First-principles data

amorphous SiO₂ surface carrying 4.1 × 10¹⁴ OH/cm², band of the O-H stretch of hydrogen-bonded OH bonded to Hf and Si (one mode per cell) at the reacting site before the step O-H* + O-Hf(OH)3* → (O)2Hf(OH)2* + H2O (earlier: HfCl4 binds at O-H and loses Cl as HCl, then H2O replaces the grafted group's Cl with OH, releasing HCl (three times)), 1.5 nm² cell / rev-vdW-DF2 (remark: one small patch, and a learned potential made the glass) / avg. bond length (stretching bonds): 0.990 Å
the reaction Ir(CH2CHCH2)3* + O* → Ir(CH2CHCH2)2* + CH2CH(CH2)O* on Ir(100) / harmonic transition-state theory on optB88-vdW//rev-vdW-DF2 (remark: the same calculation in rev-vdW-DF2 missed its lab check on barriers; only an estimate, as no saddle converged) / common logarithm of the rate constant of the forward reaction in s⁻¹ per site, at 200 °C and unit coverages: 9.2 / common logarithm of the rate constant of the forward reaction in s⁻¹ per site, at 300 °C and unit coverages: 9.8 / common logarithm of the rate constant of the forward reaction in s⁻¹ per site, at 400 °C and unit coverages: 10.3 / log10 of the reverse rate constant in s⁻¹ at 300 °C, per site at unit coverages: -22.1